First-principles data

monoclinic CuAu₂Zn₆ (space group C2/m)
functional: r2SCAN
reflectivity (450 nm): 72 %
reflectivity (550 nm): 77 %
reflectivity (633 nm): 77 %
reflectivity (650 nm): 77 %

orthorhombic Sr₃Zn₂Sn₃ (space group Cmcm)
functional: r2SCAN
reflectivity (450 nm): 59 %
reflectivity (550 nm): 52 %
reflectivity (633 nm): 54 %
reflectivity (650 nm): 54 %